Simulation summary

compound; system; theory; remark; result
pristine Ru(0001); "surface Ru atom (bonded to 9 Ru, and to N and Ti of the adsorbate; 0.1 Å above the adsorbate-free surface's top heavy atom; one of 2 alike) beside the adsorbed product of the step Ti(NMe2)4 → Ti(NMe2)3* + NMe2*, coverage 0.99 × 10¹⁴ cm⁻²"; RPBE ΔSCF on r²SCAN+rVV10 geometries; "its lab check passed, but had no case like this; the product may have lower forms"; "ruthenium 3d5/2 electron binding energy below the Fermi level after calibration against a single experimental peak 279.84 eV; ΔBE(Ru 3d5/2) vs. the substrate peak -0.16 eV"
bare (110) face of RuAl; "surface Ru atom (bonded to H, 6 Al and 4 Ru, and to Al of the adsorbate; 0.1 Å above the adsorbate-free surface's top heavy atom; one of 2 alike) beside intact adsorbed AlH3(NMe3), coverage 1.00 × 10¹⁴ cm⁻²"; PBEsol ΔSCF on r²SCAN+rVV10 geometries; "its lab check passed, but had no case like this; partly dissociated, with a bond stretched by over 18%; its calibration, in a metal, may not carry over"; ruthenium 3d5/2 electron binding energy below the Fermi level after calibration against a single experimental peak 278.94 eV